{"compound": "scission of surface-bound (CH3)3CNH2 into surface-bound CH3C(CH3)CH3 and NH2 on the N/Ti termination of TiN(100)", "method": "r2SCAN+rVV10//rev-vdW-DF2", "remark": "not checked against measurements", "energy of reaction with all species adsorbed separately [eV]": 0.20}